Computed values

PbYb (#123) by DFT-r2SCAN → unscreened plasma energy ħω_pl 5.0 eV, root mean square electron velocity on the Fermi surface 0.64 ×10⁶ m/s, logarithmic average phonon frequency ω$_{log}$ 6.7 meV, root-mean-square phonon energy ħω_2 weighted by electron–phonon coupling 7.8 meV, λ⟨ω²⟩ 15 meV², median phonon energy weighted by α²F(ω)/ω 7.0 meV